DFT results

## reaction Ru(CH2CHCH2)2(cod)* → Ru(CH2CHCH2)(CH2CCH2)(cod)* + H* on Ru(0001) precovered with 7.5 CO per nm², 1.59 nm² cell, cod: 1,5-cyclooctadiene
rev-vdW-DF2 results
breaking C-H bond distance at the TS: 1.64 Å
magnitude of the TS imaginary frequency with the slab atoms held fixed: 876 cm⁻¹
net Bader charge of the adsorbate at the transition state: 0.28 e
ZPVE correction to the forward barrier height: -0.15 eV

## conversion of adsorbed Ir(CH$_{2}$CHCH$_{2}$)(CO)$_{3}$ and adsorbed oxygen into adsorbed Ir(CH$_{2}$CHCH)(CO)$_{3}$ and adsorbed OH on Ir(100)
rev-vdW-DF2 results
breaking C-H bond distance at the TS: 1.37 Å
H-O bond length in the transition state (forming bond): 1.26 Å
magnitude of the TS imaginary frequency with the slab atoms held fixed: 1458 cm⁻¹
net Bader charge of the adsorbate at the transition state: -0.86 e
ZPVE correction to the forward barrier height: -0.16 eV